Computed values

* GdCrTeO6 (#163): r²SCAN+U Gd RMS displacement per axis at 0 K 0.032 Å, Cr RMS displacement per axis at 0 K 0.036 Å, Te RMS displacement per axis at 0 K 0.028 Å, O RMS displacement per axis at 0 K 0.054 Å
* Cu4NiSi2S7 (#1): r2SCAN meta-GGA Cu RMS displacement per axis at 0 K 0.052 Å, Ni RMS displacement per axis at 0 K 0.047 Å, Si RMS displacement per axis at 0 K 0.048 Å, S RMS displacement per axis at 0 K 0.049 Å
* Sr3TeS2 (#164): r²SCAN+rVV10 Sr RMS displacement per axis at 0 K 0.043 Å, Te RMS displacement per axis at 0 K 0.039 Å, S RMS displacement per axis at 0 K 0.055 Å
* HfSiO4 (hafnium(IV) silicate) (#141): r2SCAN meta-GGA Hf RMS displacement per axis at 0 K 0.026 Å, Si RMS displacement per axis at 0 K 0.037 Å, O RMS displacement per axis at 0 K 0.053 Å
* Ga2Al2GeO8 (#12): r2SCAN meta-GGA Ga RMS displacement per axis at 0 K 0.035 Å, Al RMS displacement per axis at 0 K 0.042 Å, Ge RMS displacement per axis at 0 K 0.033 Å, O RMS displacement per axis at 0 K 0.051 Å
* Mn2PdO6 (#12): r²SCAN+U+rVV10 Mn RMS displacement per axis at 0 K 0.036 Å, Pd RMS displacement per axis at 0 K 0.030 Å, O RMS displacement per axis at 0 K 0.051 Å
* Ca2Zn2As3 (#12): r2SCAN meta-GGA Ca RMS displacement per axis at 0 K 0.053 Å, Zn RMS displacement per axis at 0 K 0.048 Å, As RMS displacement per axis at 0 K 0.042 Å
* BaY2Te4 (#62): r²SCAN+rVV10 Ba RMS displacement per axis at 0 K 0.042 Å, Y RMS displacement per axis at 0 K 0.043 Å, Te RMS displacement per axis at 0 K 0.040 Å
* Ba3TmRu2O9 (#194): r2SCAN meta-GGA Ba RMS displacement per axis at 0 K 0.038 Å, Tm RMS displacement per axis at 0 K 0.028 Å, Ru RMS displacement per axis at 0 K 0.030 Å, O RMS displacement per axis at 0 K 0.060 Å
* BiSc(BO3)2 (#148): r2SCAN meta-GGA Bi RMS displacement per axis at 0 K 0.032 Å, Sc RMS displacement per axis at 0 K 0.041 Å, B RMS displacement per axis at 0 K 0.053 Å, O RMS displacement per axis at 0 K 0.060 Å
* Cs2PbO2 (#2): r²SCAN+rVV10 Cs RMS displacement per axis at 0 K 0.047 Å, Pb RMS displacement per axis at 0 K 0.040 Å, O RMS displacement per axis at 0 K 0.070 Å
* TiPdGe (P-62m): r2SCAN meta-GGA Ti RMS displacement per axis at 0 K 0.044 Å, Pd RMS displacement per axis at 0 K 0.038 Å, Ge RMS displacement per axis at 0 K 0.039 Å
* Ba(BrO3)2 (barium bromate) (#15): r2SCAN meta-GGA Ba RMS displacement per axis at 0 K 0.040 Å, Br RMS displacement per axis at 0 K 0.044 Å, O RMS displacement per axis at 0 K 0.071 Å
* Ba2ScAlSe5 (#36): r²SCAN+rVV10 Ba RMS displacement per axis at 0 K 0.040 Å, Sc RMS displacement per axis at 0 K 0.048 Å, Al RMS displacement per axis at 0 K 0.053 Å, Se RMS displacement per axis at 0 K 0.044 Å
* Ho2O2S (holmium oxysulfide) (#164): r2SCAN meta-GGA Ho RMS displacement per axis at 0 K 0.029 Å, O RMS displacement per axis at 0 K 0.052 Å, S RMS displacement per axis at 0 K 0.047 Å
* Mg(OH)F (magnesium hydroxide fluoride) (#62): r2SCAN meta-GGA Mg RMS displacement per axis at 0 K 0.051 Å, O RMS displacement per axis at 0 K 0.057 Å, H RMS displacement per axis at 0 K 0.141 Å, F RMS displacement per axis at 0 K 0.060 Å